Task: estimate the r²SCAN on r²SCAN+rVV10 geometries result for a C atom (in CO; bonded to O, and to N and Si of the surface) of reacted CO (turned into CH2NO (with NH2 from the slab, on Si)) on (0001) surface of β-Si3N4 with NH2 and NH coverages of 6.0 and 6.0 nm⁻² (0.67 nm⁻² coverage) (remark: other products may be lower; less sure, as electrons probably drifted into a level that the hole pulls down).
Answer: Bader charge on core-ionised C, counting the hole's positive charge 0.06 e and Bader electron gain ΔN of the adsorbate in response to core ionization (overestimates the transferred charge) 1.08